- rock-salt ZrN [Fm-3m], Pd on Zr's site: RPBE (remark: not checked against measurements) algebraically smallest eigenvalue of P_ij, the elastic dipole tensor (positive if the crystal expands) 3.2 eV, median of the three elastic dipole tensor eigenvalues (positive when the crystal tends to expand) 4.0 eV, elastic dipole tensor, max. principal value (> 0 for expansion) 6.4 eV
- copper substituting for indium near the interface of amorphous HfO₂ on amorphous In₃GaZn₂O₈, distance to interface 2 = 0.6 Å, in a-In₃GaZn₂O₈, O coordination number 6: HISS (remark: one site in one model; includes a wider rearrangement of the stack; involves a charge at which the stack's own anions bond to each other; a broken-symmetry spin state) (+2/+1) charge transition level above the a-In₃GaZn₂O₈ VBM 1.51 eV
- reaction AlH2(Me-amd)* → AlH(Me-amd)* + H* on Al/Ru-terminated RuAl(110), Me-amd: N,N'-dimethylacetamidinate: harmonic transition-state theory on RPBE//rev-vdW-DF2 log10(k_1/s⁻¹), forward step, T = 200 °C 11.4, log10(k_1/s⁻¹), forward step, T = 300 °C 11.8, log10(k_1/s⁻¹), forward step, T = 400 °C 12.0, log10 of the reactive uptake coefficient per gas-surface collision at T = 300 °C 0.0
- NbSi₂ [P6₂22], suspended 1.18 nm diameter [21̄1̄0]-oriented nanowire, wire stoichiometry Nb₁₂Si₂₄, 36 atoms in the 1D unit cell: RPBE on rescaled r2SCAN geometries (remark: not checked against measurements; partly reconstructed from the ideal cut) E − E_bulk per atom at 0 K 0.642 eV/atom, energy relative to bulk, normalised to the nominal surface area (T = 0 K) 2.04 J m⁻²
- hydroxylated m-ZrO₂(1̄11) (4.5 bridging OH nm⁻²), reaction O-H* + AlCl3 → O-AlCl2* + HCl (first ligand exchange), cell area 1.33 nm²: r2SCAN+rVV10 equilibrium length of the product's newly created Al-O bond 1.71 Å
- Ru(0001)/β-Si₃N₄(0001) CSL heterointerface containing Pd, 1 solute per 1.58 nm², 25:3 surface unit cell match, twist angle 30°, Si₃N₄ strain 2.6% and 2.6%: DFT-PBEsol (remark: the same calculation in r2SCAN missed its lab check; an idealized interface, with no sites tried inside the Si3N4; the fracture surfaces are metastable) solute-induced change in the work of separation per solute atom in the Rice-Wang model, solute on the Ru side after fracture (negative = embrittling) -0.02 eV
- (2×1)-O phase on Mo(110), with half a monolayer of O in threefold hollow sites, one impact of a neutral 50 eV Ar atom, 75° from the surface normal, b = 1.74 Å from O (1.1 Å above the top) and b = 1.92 Å from O (1.1 Å above the top), T_slab = 0 K, depth below the uppermost host atom, negative above: r2SCAN molecular dynamics (remark: one trajectory, not a mean) E_kin,proj(t = 0.8 fs) 50.03 eV, E_kin,proj(t = 5 fs) 49.95 eV, E_kin,proj(t = 9.2 fs) 49.84 eV, E_kin,proj(t = 13.4 fs) 49.73 eV, E_kin,proj(t = 17.6 fs) 49.75 eV, E_kin,proj(t = 21.8 fs) 49.82 eV
- gaseous GaBr3(thf), name: tribromo(tetrahydrofuran)gallium: binary-encounter-Bethe (BEB) theory on G0W0 levels//ωB97X-D3(BJ) (remark: this method missed its lab check) total electron-impact ionization cross section at the peak 27.4 Å²
- H diffusion along the Σ13 (320)[001] symmetric tilt grain boundary in fcc Cu: RPBE (remark: the same calculation in r2SCAN missed its lab check) E_m of interstitial H along [001] 0.17 eV, E_m of interstitial H along [23̄0] 0.52 eV
- HfN [Fm3̄m], interstitial phosphorus, minimum-energy P_N kick-out configuration, P adjacent to 1 N, N host atoms displaced from lattice sites, P from P2 gas: RPBE on rescaled r2SCAN geometries (remark: not checked against measurements; the small cell strains the interstitial, raising its energy) solution energy without ZPE correction 5.21 eV, heat of solution with the ZPE correction calculated in r2SCAN 5.28 eV
- Si₀.₅Ge₀.₅ grown pseudomorphically on Si(001), Ge atom (bonded to 2 Si at 2.40 Å and 1 Ge at 2.58 Å; 2.1 Å from the defect's centre; 2.1 Å into the Si0.5Ge0.5 from the interface) at a Ge vacancy (charge 0; 0.7 Å into the Si0.5Ge0.5 from the interface) in a stack: PBEsol ΔSCF on HSE06 geometries (remark: atoms' shifts narrowly missed their lab check; one small model of the interface; includes a wider rearrangement of the stack; atoms move off their sites) Ge 2p XPS chemical shift relative to the average binding energy inside defect-free Si₀.₅Ge₀.₅ -0.19 eV, initial-state (IS) core-level shift ΔE_IS of Ge 2p, with the mean binding energy inside the defect-free Si₀.₅Ge₀.₅ taken as zero 0.07 eV, final-state contribution to the Ge 2p binding-energy shift relative to the mean line inside defect-free Si₀.₅Ge₀.₅ -0.26 eV
- polar-oriented GaN with Si₃N₄ overlayers, N dangling bond (backed by two Si) (charge +1; 3.6 Å into the amorphous Si3N4 from the interface at the Ga face (0001) of GaN; nearest its centre are N at 0.0 Å, N at 1.6 Å and Si at 1.7 Å) in a stack: PBEsol on HSE06 geometries (remark: atoms' shifts narrowly missed their lab check; one small model of the interface) initial-state N 1s core-level shift (CLS) in binding energy due to the defect for a single atom at 2.9 Å from its centre (lower in value of 2 inequivalent sites there) 0.16 eV, initial-state ΔBE(N 1s) due to the defect (single atom, higher ΔBE of 2 site types 2.9 Å from defect center) 0.48 eV, defect-induced initial-state Si 2p CLS of a single atom at 3.0 Å from the centre of the defect 0.77 eV, initial-state N 1s BE shift due to the defect for the atom with the 3rd highest of 3 distinct values 3.0 Å from its center 0.33 eV, initial-state contribution to the defect-induced N 1s binding-energy shift ΔE_B of an individual atom 3.0 Å from the defect center (algebraically 2nd highest of 3 distinct shifts at that distance) 0.45 eV, defect-induced N 1s XPS binding energy shift in the initial-state approximation for the one atom of the highest-valued of 3 types located 3.0 Å from the center of the defect 0.68 eV